Simulation summary

NaPoSe$_{2}$ (I4$_{1}$/amd), V$_{\mathrm{Na}}^{0}$ center, vs. pure elements, 32 atoms/cell
functional: PBEsol
remark: doubtful
E$_{f}$: 2.28 eV

Cs$_{3}$RbRhO$_{4}$ (Cm)
functional: PBEsol
threshold energy for strong absorption (10 per micrometer): 1.782 eV
reflectance R at λ = 589 nm: 29.30 %
optical constant n at 589 nm: 2.272
k at 589 nm: 1.466
optical constant n at 193 nm: 1.724
k at 193 nm: 1.021

ZnAg5Nb2S8 (P1), close pair
functional: HISS
total magnetic moment per cell: 2 μB

Ti$_{4}$GaN$_{2}$ (Cmcm), Cd$_{\mathrm{Ga}}$ center, 1 out of 6
functional: r2SCAN
lattice parameter along the a axis: 3.115 Å
unit cell dimension b: 10.39 Å
lattice parameter c: 10.79 Å
average of the 6 shortest interatomic distances from the doping site: 2.655 Å
change in cell volume per atom: 1.007 %

SrMgHfZrSb4 (P-1)
functional: r2SCAN
remark: doubtful
density of states within about 0.4 eV of the Fermi energy: 0.242 states/eV per atom

ScInAl$_{2}$N$_{4}$ (Pmm2), V$_{\mathrm{In}}^{0}$ center, periodic cell with 32 atoms
functional: WC
calculated largest energy gap near the Fermi level: 1.552 eV
calculated ε(lowest unoccupied) − ε(highest occupied): 0.000 eV

Pb6SSe2Te3 (P1), As substituting for Te (site 2 of 3), 1 in 6
functional: r2SCAN
remark: doubtful: it includes the strain energy of another functional's geometry
substitution energy: 1.24 eV

Ba$_{2}$ZnSi$_{3}$ (Fmmm), Mg$_{\mathrm{Zn}}$ center, 1 out of 4
functional: r²SCAN-L
remark: doubtful: it includes the strain energy of another functional's geometry
substitution energy: 0.52 eV

AlB2-type MnB$_{2}$, S$_{\mathrm{B}}$ center, 1 out of 16
functional: HSE06
density of states within about 0.4 eV of the Fermi energy: 0.201 states/eV per atom
max. atomic spin moment m$_{s}$: 3.981 μB

ZrS$_{2}$I$_{2}$ (C2/m), freestanding sheet, thickness 1 layer
functional: HISS+SOC
calculated direct gap E$_{g}$,dir: 2.686 eV

Ga$_{3}$P$_{2}$As(001) surface (C2/m), film 10.0 angstroms in thickness
functional: HISS+SOC
remark: doubtful: it includes the strain energy of another functional's geometry
γ$_{surf}$: 1.30 J/m²

Cr$_{3}$N$_{2}$ (R-3c)
functional: HSE06
density of states within about 0.2 eV of the Fermi energy: 0.548 states/eV per atom

ordered Ga$_{0.2}$Al$_{0.8}$N(100) surface (I-4), film 13.9 angstroms in thickness
functional: r2SCAN
γ$_{surf}$: 4.40 J/m²

Ba$_{2}$HfS$_{2}$Se$_{2}$(100) surface (I4/mmm), film 4.9 angstroms in thickness
functional: HSE06
ionisation energy: 5.29 eV

RuRh2Pt (P4mm), (110) surface, 5.7 Å film
functional: LDA
density of states within about 0.2 eV of the Fermi energy: 1.422 states/eV per atom

Sr$_{8}$Cu$_{7}$Pd (Amm2), dopants close together
functional: r2SCAN
density of states within about 0.4 eV of the Fermi energy: 0.566 states/eV per atom

Rb$_{2}$KCoH$_{6}$ (Fm-3m)
functional: r²SCAN+rVV10
calculated largest energy gap near the Fermi level: 2.459 eV
calculated ε(lowest unoccupied) − ε(highest occupied): 2.459 eV

Al2Se5 (Cc)
functional: r²SCAN+D3(BJ)
hole effective mass m$_{h}$* harmonically averaged over directions: 0.993 m_0

Ti$_{3}$Rh$_{2}$Pd(110) surface (P4/mmm), film 8.2 angstroms in thickness
functional: r2SCAN
calculated energy gap: 0.00 eV

SnAsTe$_{3}$ (R3m), freestanding sheet, 2 ML
functional: LDA
vacuum work function: 5.10 eV

PbGeI$_{4}$ (C2/m), Al$_{\mathrm{Pb}}$ center, 16.7% Al-doped
functional: rVV10
total magnetic moment per cell: 1 μB
max. atomic spin moment m$_{s}$: 0.388 μB

ZrSnS$_{4}$ (C2/m), O$_{\mathrm{i}}^{0}$ center, periodic cell with 36 atoms
functional: HLE17
calculated largest energy gap near the Fermi level: 1.368 eV
calculated ε(lowest unoccupied) − ε(highest occupied): 1.368 eV

ordered Mg$_{1.5}$Zn$_{1.5}$La (R3m), Ni$_{\mathrm{Zn}}$ center (site 1 of 3), 1 out of 12
functional: PBEsol
density of states within about 0.4 eV of the Fermi energy: 0.483 states/eV per atom

Sc5SnBi4 (I4/m), Pb substituting for Bi, 1 in 12
functional: PBEsol
density of states within about 0.4 eV of the Fermi energy: 0.418 states/eV per atom

TaNb$_{2}$VN$_{4}$ (P-6m2), W$_{\mathrm{V}}$ center, 1 out of 4
functional: PBEsol+DMFT
maximum long-time d-shell magnetic moment in the paramagnetic phase: 0.087 μB
maximum instantaneous local moment of a d shell: 1.686 μB

CsBi$_{2}$F$_{7}$, thin (100)-oriented layer, thickness t ≈ 7 Å (ordered-cell indices), H substitution at the outermost F sites
functional: HSEsol
calculated direct gap E$_{g}$,dir: 4.806 eV

β-NaFeO2-type MgSnN$_{2}$(100) surface, film 8.9 angstroms in thickness
functional: HISS
remark: doubtful: it includes the strain energy of another functional's geometry
γ$_{surf}$: 1.88 J/m²

Ti$_{4}$InN$_{2}$S (P-6m2)
functional: r2SCAN
lattice parameter along the a axis: 3.132 Å
lattice parameter c: 12.48 Å

FeGa$_{3}$ (P4$_{2}$/mnm), Na$_{\mathrm{Fe}}$ center, 1 out of 8
functional: BEEF-vdW
calculated ε(lowest unoccupied) − ε(highest occupied): 0.000 eV

Sc$_{2}$V$_{2}$O$_{7}$ (C2/m), S$_{\mathrm{O}}$ center (2-fold site), 14.3% S-doped
functional: r2SCAN
lattice parameter along the a axis: 6.804 Å
unit cell dimension b: 8.740 Å
lattice parameter c: 5.208 Å
average of the 2 shortest interatomic distances from the doping site: 2.134 Å
change in cell volume per atom: 7.422 %

BaBF$_{5}$(100) surface (Pmn2$_{1}$), film 12.4 angstroms in thickness
functional: HSE06
γ$_{surf}$: 0.32 J/m²

CoCu$_{2}$Al$_{2}$ (I4mm)
functional: HSE06
density of states within about 0.4 eV of the Fermi energy: 0.259 states/eV per atom
DOS spin polarization near E$_{F}$: -33.26 %
max. atomic spin moment m$_{s}$: 1.606 μB